First-principles data

According to r²SCAN+rVV10, a film of tetragonal Ga2AsP(100) [zincblende (110)] on cubic CuBr(110) (remark: not checked against measurements) has a valence band step from the substrate to the film of -0.32 eV and a conduction band step from the substrate to the film of 0.20 eV.
According to r²SCAN+rVV10 with HSE06 band edges, a film of rhombohedral B6P(10-11) on rhombohedral GeTe(11-20) has a valence band step from the substrate to the film of -1.70 eV and a conduction band step from the substrate to the film of 0.80 eV.
According to r²SCAN+rVV10 with HSE06 band edges, a film of tetragonal Pb2ZrTiO6(110) [perovskite (100)] on tetragonal ZnGa2Te4(100) has a valence band step from the substrate to the film of -0.13 eV.
At the r²SCAN+rVV10 with dielectric-dependent hybrid r²SCAN band edges level, a film of zinc-blende ZnTe(110) on tetragonal CdZnTe2(100) [zincblende (110)], lattice match 2 (remark: not checked against measurements) shows a valence band step from the substrate to the film of -0.01 eV and a conduction band step from the substrate to the film of 0.48 eV.
At the r²SCAN+rVV10 with HSE06 band edges level, a film of tetragonal CuInS2(110) on tetragonal MgAs4(100) shows a valence band step from the substrate to the film of -0.45 eV and a conduction band step from the substrate to the film of -0.66 eV.
At the r²SCAN+rVV10 with dielectric-dependent hybrid r²SCAN band edges level, a film of cubic BeS(100) on cubic BAs(100), lattice match 3 (remark: this method missed its lab check) shows a valence band step from the substrate to the film of -2.05 eV and a conduction band step from the substrate to the film of 0.90 eV.
At the HSE level, a film of tetragonal CdSiAs2(110) on zinc-blende BeTe(110) (remark: not checked against measurements) shows a valence band step from the substrate to the film of 0.01 eV and a conduction band step from the substrate to the film of -0.91 eV.
At the r²SCAN+rVV10 with HSE06 band edges level, a film of cubic BaSe(100) on xenotime TbPO4(110) (remark: 4f levels left out) shows a valence band step from the substrate to the film of 3.17 eV and a conduction band step from the substrate to the film of -2.07 eV.
According to r²SCAN+rVV10 with HSE06 band edges, F-43m ZnS(110) on C2/c SnNb2O6(100) has a valence band step from the substrate to the film of 0.24 eV and a conduction band step from the substrate to the film of 1.16 eV.
According to r²SCAN+rVV10 with HSE06 band edges, a film of tetragonal La2O2Te(103) on trigonal CaMg2Sb2(0001) has a valence band step from the substrate to the film of -1.11 eV and a conduction band step from the substrate to the film of 0.33 eV.
At the r²SCAN+rVV10 with HSE06 band edges level, a film of orthorhombic P2O5(100) on cubic ZnSe(110) shows a valence band step from the substrate to the film of -4.91 eV and a conduction band step from the substrate to the film of 0.36 eV.
According to r²SCAN+rVV10 with dielectric-dependent hybrid r²SCAN band edges, F-43m GaP(110) on Fd-3m Ge(110) has a valence band step from the substrate to the film of -1.13 eV. In the lab, the interface of Ge with GaP shows a valence band offset of 0.8 eV (Ge's edge is the higher, photoemission).
At the r²SCAN+rVV10 with HSE06 band edges level, R-3m Ba3As2O8(01-15) on I-42d AgAlSe2(103) shows a valence band step from the substrate to the film of -3.03 eV and a conduction band step from the substrate to the film of 0.92 eV.
At the r²SCAN+rVV10 with dielectric-dependent hybrid r²SCAN band edges level, a film of cubic AlP(110) on tetragonal AgGaS2(110), lattice match 2 (remark: this method missed its lab check) shows a valence band step from the substrate to the film of 0.21 eV and a conduction band step from the substrate to the film of 0.10 eV.
According to r²SCAN+rVV10 with HSE06 band edges, a film of cubic Rb2O(111) on trigonal Ge2Sb2Te5(0001) has a valence band step from the substrate to the film of -0.32 eV and a conduction band step from the substrate to the film of 2.10 eV.
According to r²SCAN+rVV10 with HSE06 band edges, a film of monoclinic Ga2O3(100) on cubic BaZrO3(100) has a valence band step from the substrate to the film of -0.27 eV and a conduction band step from the substrate to the film of -0.79 eV.
At the r²SCAN+rVV10 with HSE06 band edges level, F-43m TiNiSn(100) on P-1 Nb2Se9(001) shows a valence band step from the substrate to the film of 0.50 eV and a conduction band step from the substrate to the film of -0.39 eV.
According to r²SCAN+rVV10 with HSE06 band edges, P63/mmc BN(0001) on P4/nmm BiOBr(001) has a valence band step from the substrate to the film of 1.42 eV.
At the r²SCAN+rVV10 with HSE06 band edges level, a film of rhombohedral ScBO3(10-14) on tetragonal MgF2(100) shows a valence band step from the substrate to the film of 3.16 eV and a conduction band step from the substrate to the film of -0.15 eV.
At the r²SCAN+rVV10 with HSE06 band edges level, a film of cubic CuBr(110) on cubic AlP(110) (remark: not checked against measurements) shows a valence band step from the substrate to the film of 0.09 eV and a conduction band step from the substrate to the film of 0.01 eV.
According to r²SCAN+rVV10 with HSE06 band edges, a film of orthorhombic LiC(011) on rhombohedral Ga2O3(01-12) has a valence band step from the substrate to the film of 0.18 eV and a conduction band step from the substrate to the film of 0.18 eV.
According to r²SCAN+rVV10 with HSE06 band edges, a film of tetragonal CdSnP2(100) on tetragonal CdGeAs2(100), lattice match 3 (remark: not checked against measurements) has a valence band step from the substrate to the film of -0.48 eV and a conduction band step from the substrate to the film of 0.27 eV.
At the r²SCAN+rVV10 with HSE06 band edges level, a film of chalcopyrite CuInTe2(110) on γ-AgI(110) (remark: not checked against measurements) shows a valence band step from the substrate to the film of 0.84 eV and a conduction band step from the substrate to the film of -0.61 eV.
According to r²SCAN+rVV10 with dielectric-dependent hybrid r²SCAN band edges, a film of tetragonal ZnSnAs2(100) on chalcopyrite MgGeP2(001) (remark: not checked against measurements) has a valence band step from the substrate to the film of 0.88 eV and a conduction band step from the substrate to the film of -0.76 eV.
According to HSE, a film of cubic InAs(110) on tetragonal CdZnTe2(100) [zincblende (110)], lattice match 2 (remark: not checked against measurements) has a valence band step from the substrate to the film of 0.03 eV and a conduction band step from the substrate to the film of -1.21 eV.
At the r²SCAN+rVV10 with HSE06 band edges level, F-43m GaAs(110) on F-43m AlP(110) shows a valence band step from the substrate to the film of 1.20 eV.
At the r²SCAN+rVV10 with HSE06 band edges level, a film of cubic SrTiO3(110) on tetragonal SnO2(110) shows a valence band step from the substrate to the film of 0.93 eV and a conduction band step from the substrate to the film of 1.41 eV. When the interface of SnO2 with SrTiO3 is measured, the valence band offset is 0.85 eV (SrTiO3's edge is the higher).
At the r²SCAN+rVV10 with HSE06 band edges level, a film of orthorhombic LiB3O5(100) on cubic Gd2O3(110) (remark: 4f levels left out) shows a valence band step from the substrate to the film of -1.67 eV and a conduction band step from the substrate to the film of 1.35 eV.
According to r²SCAN+rVV10 with HSE06 band edges, a film of tetragonal AgInSe2(110) on orthorhombic PbCl2(101) has a valence band step from the substrate to the film of 2.35 eV.
According to r²SCAN+rVV10 with HSE06 band edges, C2/c Y2SiO5(10-1) on P3121 Te(10-10) has a valence band step from the substrate to the film of -3.09 eV and a conduction band step from the substrate to the film of 3.06 eV.
According to r²SCAN+rVV10 with HSE06 band edges, a film of tetragonal MgSiAs2(100) on chalcopyrite MgGeP2(100), lattice match 2 (remark: not checked against measurements) has a valence band step from the substrate to the film of 0.32 eV and a conduction band step from the substrate to the film of 0.00 eV.
According to r²SCAN+rVV10 with HSE06 band edges, a film of tetragonal HgCdTe2(100) [zincblende (110)] on orthorhombic Ca3SiO(001) has a valence band step from the substrate to the film of -1.14 eV and a conduction band step from the substrate to the film of -1.27 eV.